Calculated properties

(2×2)-O_fcc/Ir(111) at θ_O = 0.25, surface Ir atom (bonded to H and 9 Ir; 1.2 Å below the adsorbate-free surface's top heavy atom; one of 2 alike) beside intact adsorbed ZrCp(NMe2)3, coverage 0.98 per nm² by r2SCAN+rVV10 → bond length d(Ir-H) 1.72 Å, smallest bond length d(Ir–Ir) 2.69 Å, longest Ir–Ir bond length 2.73 Å